r²SCAN gives hexagonal calcium yttrium sulfide (CaYS<sub>2</sub>) (space group P6<sub>3</sub>/mmc) a 4d-projected electron count per Y site in the occupied bands of 2.1, a 3p-projected electron count per S site in the occupied bands of 5.0 and a centre of gravity of the occupied S 3p states with respect to the Fermi energy of -5.06 eV.
HSE gives monoclinic InSb<sub>2</sub>Se (space group Pm) a calculated band gap with SOC of 0.00 eV.
r²SCAN gives BaGe(IO3)6 (space group R3) an atomic volume of 15.6 Å³ per atom.
HSE predicts that PtAs2 (space group Pa-3) has a calculated minimum direct band gap of 1.43 eV, a calculated band gap with SOC of 0.64 eV and a calculated direct band gap with SOC of 1.36 eV. Experiment gives it a band gap of 0.8 eV (thermal gap).
r²SCAN gives monoclinic Y-Ni-Cu-Al compound YNi<sub>3</sub>CuAl (space group P2/m) a L* value of 82, a CIE a* of -1, a yellowness (b*) of 6 and a chroma (C*<sub>ab</sub>) of 6.
r²SCAN gives beta-NTa<sub>2</sub> a minimum tantalum–nitrogen bond distance d<sub>min</sub> of 2.14 angstrom.
r²SCAN gives tetragonal Sr-Ag-Zn-Al compound Sr<sub>2</sub>Ag<sub>3</sub>Zn<sub>4</sub>Al (space group P-4m2) an atomic volume of 21.4 Å³ per atom.
HSE predicts that rhombohedral lithium iridium oxide (Li<sub>7</sub>IrO<sub>6</sub>) (space group R3) has a largest sphere-integrated Ir moment magnitude of 0.90 μ_B and a largest sphere-integrated O moment magnitude of 0.17 μ_B.
r²SCAN predicts that tetragonal lithium technetium oxide (Li<sub>2</sub>TcO<sub>4</sub>) (space group I-42d) has a m<sub>e</sub>* of 2.40 m_e.
r²SCAN+rVV10 predicts that monoclinic GeKLuSe<sub>3</sub> (space group P2<sub>1</sub>/m) has a minimum germanium–selenium bond distance d<sub>min</sub> of 2.45 angstrom, a minimum lutetium–selenium bond distance d<sub>min</sub> of 2.76 angstrom and a minimum potassium–selenium bond distance d<sub>min</sub> of 3.26 angstrom.
r²SCAN+rVV10 predicts that C11H11FO2 (space group P21) has a mean Bader charge on carbon atoms of 0.20 e, a mean Bader charge on hydrogen atoms of 0.06 e, a mean Bader charge on oxygen atoms of -1.07 e and a mean Bader charge on fluorine atoms of -0.69 e.
r²SCAN gives cubic nickel gallium germanide (NiGaGe) (space group F-43m) an atomic volume of 14.8 Å³ per atom.